First-principles data

SevenNet-0 (machine-learned potential) predicts that InAl₃P₂Sb₂ (Cm) (-1% equibiaxial strain in (001)) has an energy difference ΔE with respect to the unstrained lattice of 1.312 meV/atom and a direction-averaged in-plane stress σip (positive for tension) of -0.795 GPa.
DFT (PBEsol) predicts that SrPb₄Se₂S₃ (Immm) (remark: doubtful) has an electron effective mass m* of 0.22 m₀.